Calculated properties

Li3Au (Fm-3m, #225), gallium on the lithium site (next to 8 Li), 1 in 24
functional: GGA-PBE
remark: doubtful: it includes the strain energy of another functional's geometry
energy of substitution: -0.12 eV

TaRuSb (F-43m), Ir substituting for Ru, 1 in 8
functional: PET-OMat-S (machine-learned potential)
energy of substitution: -0.42 eV

La3Sn (Pm-3m), Al substituting for Sn, 1 in 8
functional: PET-OMAD-S (machine-learned potential)
energy of substitution: 1.33 eV

Au (Im-3m, #229), substitutional manganese impurity, 1 in 32
functional: SevenNet-l3i5 (machine-learned potential)
energy of substitution: -0.13 eV

half-Heusler HfNiSn (F-43m, #216), antimony on the tin site, 1 in 8
functional: r2SCAN meta-GGA
energy of substitution: -0.05 eV

InAl5N6 (P3m1, #156), germanium on the aluminum site (site 1 of 5), 1 in 20
functional: MACE-MPA-0 (machine-learned potential)
energy of substitution: 2.54 eV

zinc-blende GeC (F-43m), P substituting for Ge, 1 in 16
functional: r2SCAN meta-GGA
energy of substitution: 0.98 eV

InGa3S4 (P3m1), As substituting for S (site 2 of 4), 1 in 16
functional: r2SCAN+D3(BJ)
energy of substitution: 1.98 eV

Li4GeO4 (Cmcm, #63), vanadium on the germanium site, 1 in 4
functional: GGA-PBEsol
energy of substitution: -1.20 eV

Ti4CN (Cmmm, #65), molybdenum on the titanium site (next to 2 C and 1 N), 1 in 16
functional: GGA-PBE
remark: doubtful: it includes the strain energy of another functional's geometry
energy of substitution: 0.63 eV

γ-P3N5, germanium on the phosphorus site (4-fold site), 1 in 12
functional: r2SCAN+rVV10
remark: doubtful: it includes the strain energy of another functional's geometry
energy of substitution: 4.05 eV

ordered Mg0.5Zn0.5O (R-3m, #166), nitrogen on the oxygen site, 1 in 14
functional: GGA-PBE
energy of substitution: 5.15 eV